Simulation summary

Crystal	Symmetry	experiment	Method	Shear modulus of elasticity [GPa]	Elastic modulus (E) [GPa]
HoMnSn2	Pbam, no. 55	-	r2SCAN	41	102
Cu3AsS4	P-43m, no. 215	Cu3AsS4 (phase not stated): shear modulus = 47.5 GPa (298 K, ultrasound), Young's modulus = 132 GPa (298 K)	r2SCAN	31	83
HfZnGe2	P4/nmm, no. 129	-	r2SCAN	72	178
double perovskite strontium nickel molybdate	I4/m, no. 87	-	r2SCAN+U	61	160